Simulation summary

Within PBE+U, triclinic Li3Ni4SnO8 (P-1) is found to have a volume of 9.5 Å³ per atom. YAlO3 (R-3) (+1.5% biaxial strain in the (0001) plane) was studied in GGA-PBEsol, where its lattice constant a equals 5.284 Å, its lattice constant c equals 14.15 Å, its density equals 4.773 g/cm³, its mean distance to the nearest neighbour equals 1.985 Å, its shortest distance from O to its first shell of neighbours equals 1.935 Å and its longest distance from O to its first shell of neighbours equals 2.185 Å. Experiment gives unstrained YAlO3 (orthorhombic perovskite, Pnma) a density of 5.35 g/cm³.